Computed values

When YInTe2 (R-3m) is calculated with r²SCAN+rVV10 (remark: the crystal is unstable), the energy to give off solid Te is 0.73 eV per Te atom.
We ran r²SCAN+rVV10 on MgGaSbTe (P3m1, No. 156) (remark: the crystal is unstable) and found that its energy to give off solid Te is 1.33 eV per Te atom.
When the thallium bismuth telluride TlBiTe2 (R-3m, No. 166) is calculated with r²SCAN+rVV10, the energy to give off solid Te is 0.56 eV per Te atom and the mass that the first step gives off as Te is 25.4 %.
When ZnGaSbTe (P3m1, No. 156) is calculated with r²SCAN+rVV10 (remark: the crystal is unstable), the energy to give off solid Te is 1 eV per Te atom.
When GaGeTe (R-3m) is calculated with r²SCAN+rVV10, the energy to give off solid Te is 0.78 eV per Te atom and the mass that the first step gives off as Te is 23.6 %.
We ran optB86b-vdW on Rh4SbTe7 (R3) (species: Te) and found that its energy to give off solid Te is 0.54 eV per Te atom and its mass that the first step gives off as Te is 8.9 %.